DFT results

## amorphous phase of In-Ga-Zn-O with 4:1:1 cation stoichiometry, H atom (of a hydroxyl; nearest O at 1.023 and 1.48 Å; its O has Zn at 2.04 Å (which has 4 O), In at 2.15 Å (6 O), In at 2.18 Å (6 O)) at interstitial H (charge -1; as a hydroxyl; nearest metals In at 2.4 Å, Zn at 2.6 Å, In at 2.8 Å, In at 2.8 Å and In at 3.1 Å)
LAK on r2SCAN geometries results
remark: such values missed their lab check, which had only other elements; a learned potential made the glass; metals trap two of the electrons, and in HSE06 such forms are almost never as stable as charge +1; includes a lasting rearrangement of the glass
²H quadrupole coupling C_Q (eQV_zz/h): 0.146 MHz
asymmetry ηQ of the quadrupole coupling tensor: 0.05